- 2H-MoSe<sub>2</sub>, Gd replacing Mo: r2SCAN+rVV10 with HSE06 band edges (remark: the carriers may be the host's own; such peaks were too low in GaN; this method missed its lab check on levels) emission peak if radiative (electron capture at charge 0) 1.03 eV